| Formula | Case | Theory | Remark | Result |
|---|---|---|---|---|
| C dangling bond back-bonded to three Si atoms near the interface of SiO2 on the polar faces of 4H-SiC (model 3) | 0.7 Å into the 4H-SiC from interface 2, the C face, (000-1), of 4H-SiC against SiO2, total charge 0, reaction: C• + H2 → C-H + H | r2SCAN + harmonic transition-state theory | one path at one site in one model; only H's modes are counted; no tunnelling; the same calculation in HSE06 missed its lab check | kinetic isotope effect on the reverse rate, hydrogen over deuterium (at 125 °C) 2.8 |
| Si₂Ge-back-bonded Ge dangling bond near the interface of SiO2 with strain-free Si0.5Ge0.5(001) | 0.5 Å into the Si0.5Ge0.5 from interface 2, total charge 0, reaction: Ge-H + HF → Ge-F + H2 | r2SCAN + harmonic transition-state theory | one path at one site in one model; the products have a lower arrangement; only H's modes are counted; no tunnelling; not checked against measurements | kinetic isotope effect on the reverse rate, hydrogen over deuterium (at 125 °C) 2.3; kinetic isotope effect on the reverse rate, hydrogen over deuterium (at 400 °C) 2.0 |
| silicon dangling bond backed by one germanium, one oxygen and one silicon atom near the interface of HfO2/SiO2 on Si0.5Ge0.5(001) strained to the silicon lattice | 0.4 Å into the Si0.5Ge0.5 from interface 4, the lower (001) face of Si0.5Ge0.5 against SiO2, total charge +1, reaction: Si-H → bare Si + H in a nearby bond | r2SCAN + harmonic transition-state theory | one path at one site in one model; only H's modes are counted; no tunnelling; the same calculation in HSE06 missed its lab check | kinetic isotope effect on the reverse rate, hydrogen over deuterium (at 125 °C) 1.6; kinetic isotope effect on the reverse rate, hydrogen over deuterium (at 400 °C) 1.5 |
| a regular O atom near the interface of SiO2 on Si0.75Ge0.25(001) strained to Si | 0.5 Å into the amorphous SiO2 from interface 1, total charge +1, reaction: H in a bond of the channel → H on the interface's O | r2SCAN + harmonic transition-state theory | one path at one site in one model; only H's modes are counted; no tunnelling; not checked against measurements | kinetic isotope effect on the reverse rate, hydrogen over deuterium (at 125 °C) 5.1; kinetic isotope effect on the reverse rate, hydrogen over deuterium (at 400 °C) 2.7 |
| oxygen vacancy close to the interface between amorphous SiO2 and (-201) β-Ga2O3 | 0.4 Å into the amorphous SiO2 from interface 1, total charge +2, reaction: H in the O vacancy + H on a nearby anion → the vacancy + H2 | r2SCAN + harmonic transition-state theory | one path at one site in one model; an end point may not be fully relaxed; more than one step, with one saddle converged; the products have a lower arrangement; only H's modes are counted; no tunnelling; not checked against measurements | kinetic isotope effect on the reverse rate, hydrogen over deuterium (at 125 °C) 1.6; kinetic isotope effect on the reverse rate, hydrogen over deuterium (at 400 °C) 1.8 |
| an O vacancy near the interface of HfSiO4 on Si(001) | 2.7 Å into the amorphous HfSiO4 from interface 1, the upper (001) face of Si against HfSiO4, total charge 0, reaction: the O vacancy + H2 → 2 H on its cations | r2SCAN + harmonic transition-state theory | one path at one site in one model; the end differs between HSE06 and r2SCAN; only H's modes are counted; no tunnelling; not checked against measurements | kinetic isotope effect on the reverse rate, hydrogen over deuterium (at 125 °C) 2.6; kinetic isotope effect on the reverse rate, hydrogen over deuterium (at 400 °C) 1.9 |
| Ge DB (Ge_2Si back-bonded) near SiO2/relaxed Si0.25Ge0.75(001) | 0.5 Å into the Si0.25Ge0.75 from interface 2, total charge 0, reaction: Ge-H → bare Ge + H in a nearby bond | r2SCAN + harmonic transition-state theory | one path at one site in one model; more than one step, with one saddle converged; only H's modes are counted; no tunnelling; the same calculation in HSE06 missed its lab check | kinetic isotope effect on the reverse rate, hydrogen over deuterium (at 125 °C) 1.6; kinetic isotope effect on the reverse rate, hydrogen over deuterium (at 400 °C) 1.5 |
| SiO2/Si(110) | Si dangling bond (backed by three Si, a centre of the Pb family) near the interface, 0.9 Å into the Si from interface 1, total charge 0, reaction: Si• + H2S → Si-SH + H | r2SCAN + harmonic transition-state theory | one path at one site in one model; the bonds that change differ from those named; the released atom ends up bonded, not free; the products have a lower arrangement; only H's modes are counted, with one too many at the saddle; no tunnelling; not checked against measurements | kinetic isotope effect on the reverse rate, hydrogen over deuterium (at 125 °C) 2.0; kinetic isotope effect on the reverse rate, hydrogen over deuterium (at 400 °C) 1.4 |
| O vacancy close to the Ge(001)/GeO2 interface | 2.1 Å into the amorphous GeO2 from interface 1, total charge 0, reaction: Ge-Ge + HF → Ge-F + H-Ge | r2SCAN + harmonic transition-state theory | one path at one site in one model; only H's modes are counted; no tunnelling; not checked against measurements | kinetic isotope effect on the reverse rate, hydrogen over deuterium (at 125 °C) 2.6; kinetic isotope effect on the reverse rate, hydrogen over deuterium (at 400 °C) 1.9 |